{"formula": "Zn2SSe", "sg": "P3m1", "xc": "GGA-PBE", "calculated direct band gap [eV]": 1.585}
{"formula": "LiF", "sg": "Fm-3m", "case": "at 12 GPa", "xc": "GW (G0W0@PBE)", "calculated direct band gap [eV]": 15.16, "expt.": "LiF (Fm-3m) at ambient pressure: band gap 14.4 eV"}
{"formula": "Al₂AsSb", "sg": "#115", "case": "under biaxial strain of +1% in the (001) plane", "xc": "HSE03", "calculated direct band gap [eV]": 1.222}
{"formula": "GaAl₃As₄", "sg": "#215", "xc": "HSE06+D3(BJ)", "calculated direct band gap [eV]": 2.099, "expt.": "Ga0.25Al0.75As (alloy, F-43m): smallest direct gap 2.42 eV (300 K, Schottky barrier photoresponse)"}